Simulation summary

Calculations on LiNpCl6 (lithium neptunium chloride) (C2/m, #12) with r2SCAN+rVV10 shifted to the HSE06 gap yield a refractive index at 589 nm in a direction 4° from the b axis of 1.97, a refractive index at 589 nm for light polarized at 37° to a of 2.01 and an index of refraction at 589 nm for light polarized 18° from the c-axis of 2.06.